The (11-20) facet of Ga1 N1 Ti2 (R3m, no. 160) (5.9 Å film) was studied in PET-OMat-S (machine-learned potential), where its surface energy equals 1.99 J/m2. The (010) facet of Mg5 S1 Se4 (Immm, no. 71) (10.8 Å film) was studied in GGA-PBEsol, where its surface energy equals 0.41 J/m2. The (110) facet of NiAs-type IrSn (10.4 Å film) was studied in WC (remark: doubtful: it includes the strain energy of another functional's geometry), where its surface energy equals 1.34 J/m2. The (100) facet of Ca1 H4 K1 Rb1 (I4mm, no. 107) (8.8 Å film) was studied in r²SCAN, where its surface energy equals 0.30 J/m2.